When the (101) surface of L10 NiFe (P4/mmm) (6.2 Å film) is calculated with DFT (LDA), the workfunction is 5.03 eV.

When a (112̄0)-oriented surface of V₂CO (R3̄m) (4.4 Å slab) is calculated with DFT (LDA), the workfunction is 4.31 eV.

We ran DFT (LDA) on a (010)-oriented surface of NbMoAs₂ (P2₁/m) (6.9 Å slab) and found that its workfunction is 4.60 eV.

When a (110)-oriented surface of half-Heusler niobium iron antimonide (8.4 Å slab) is calculated with DFT-r2SCAN (remark: doubtful), the workfunction is 4.15 eV.